{"formula": "Ge₄La₂V₃", "sg": "P2₁/c", "xc": "r2SCAN", "magnetization M [μB per atom]": 0.00}
{"formula": "As₂K₂O₈Sn", "sg": "P3̄", "xc": "r²SCAN + SOC", "E_g (r2SCAN+SOC) [eV]": 3.88}
{"formula": "RbNaScCl5", "sg": "C2/c", "xc": "r²SCAN+rVV10 shifted to the HSE06 gap", "refractive index in the long-wavelength limit": 1.66, "electronic part of the relative permittivity (ε_el)": 2.77, "refractive index at 589 nm": 1.69, "birefringence Δn at long wavelengths": 0.021, "birefringence Δn at 589 nm": 0.023, "Abbe number V_d": 34}
{"formula": "CoFe₂PdPt₄", "sg": "P4mm", "xc": "r2SCAN", "logarithmic volume derivative of the magnetic moment": 0.35, "incompressibility K [GPa]": 220}
{"formula": "SrAg2Br4", "sg": "C2/m", "xc": "r²SCAN+rVV10", "m_h* (6° from a) [mₑ]": 1.6, "hole effective mass along b [mₑ]": 4.9, "hole effective mass at 6° from the normal to the ab plane [mₑ]": 6.9}
{"formula": "Ca2MnGaO5", "sg": "Ima2", "xc": "HSE06", "calculated minimum direct energy gap [eV]": 0.30}
{"formula": "CeIr₅", "sg": "P6/mmm", "xc": "r2SCAN", "magnitude of the Ce spin magnetic moment with spin-orbit coupling [μB]": 0.20, "spin contribution to the total magnetic moment with SOC [μB per formula unit]": 0.21}
{"formula": "AlIn₂O₆Sc", "sg": "R3", "xc": "r2SCAN", "volume [Å³ per atom]": 11.2}